| Formula | Case | Functional | Remark | Migration barrier into a neighboring Cu vacancy [eV] |
|---|---|---|---|---|
| molybdenum in place of an copper atom in amorphous Cu₅₀Ta₅₀ | sample mean, one value per site | r2SCAN | not checked against measurements; a learned potential made the glass; only 1 site gave a value; sites were chosen for an easy hop of the host's atom | 1.08 |